DFT results

V2NiCu (space group P4/mmm), (1 1 0) facet, 5.3 Å thick film by r2SCAN => surface energy γ 2.58 J/m^2
Rb2K2HgP2 (space group R-3m), S substituting for P, 1 in 8 by PBEsol (remark: doubtful) => net spin magnetization integrated over the cell 0.225 μB, largest single-site spin moment (m_max) 0.004 μB
paratellurite (TeO2), (1 0 1) facet, 8.1 Å thick film by HISS => calculated VBM–CBM gap 3.99 eV [observed: bulk TeO2 (α, P41212): optical gap = 3.75 eV]
TaHf2S4Se2 (space group Cm) by rVV10 => electronic DOS in a window of about ±0.4 eV centered on the Fermi energy 0.489 states/eV per atom
NaAgF2 (space group C2/m) by LDA => electron band mass 0.91 m_e
LaBiO2Te (space group I4mm), (1 0 0) facet, 8.1 Å thick film by PBEsol => surface energy γ 0.79 J/m^2
MnIr3Al2 (space group P-3m1), (10-10) surface, 11.0 Å film by HSE06 => work function φ 4.62 eV
Ru4Ir (space group P-6m2) by LDA => electronic DOS in a window of about ±0.4 eV centered on the Fermi energy 0.838 states/eV per atom